Simulation summary

aminated monoclinic HfO2(001), with 3.8 bridging NH2 and 3.8 bridging OH per nm², surface Hf atom (bonded to 5 O, and to O of the adsorbate; 1.2 Å below the adsorbate-free surface's top heavy atom) beside reacted O3 (split into HO2 (with H from the slab, on Hf) and H2NO (with NH2 from the slab, with no bond to the surface)), coverage 0.95 per nm² | r2SCAN+rVV10 (remark: the surface is metastable, as it has a lower form; other products may be lower) | shortest Hf–O bond: 1.96 angstrom | largest bonded Hf–O distance: 2.34 angstrom | substrate–adsorbate bond distance d(Hf–O): 2.28 angstrom